Q: What does transition-state theory on optB88-vdW//r2SCAN+rVV10 (no better than guessing on published processes) give for the initial uptake of MoCl5 after the inhibitor dichlorodimethylsilane (100 Pa; a layer with a one-molecule gap in each cell wherever it stays) on bare W(110) versus amorphous SiO2 with 4.1 OH per nm² (precursor at 10 Pa) (remark: r2SCAN+rVV10 missed its lab check on sticking probabilities; first steps on ideal surfaces, not a film's selectivity; one patch of a glass that a learned potential made; the slab has a lower form; this approach missed its lab check on selectivity; uptake on SiO2 may be too low; uptake on W(110) may be too high)?
A: The log10 of the uptake rate ratio of W(110) to SiO$_2$ at 250 °C is 0.0 and the log10 of the uptake rate ratio of W(110) to SiO$_2$ at 400 °C is 5.6.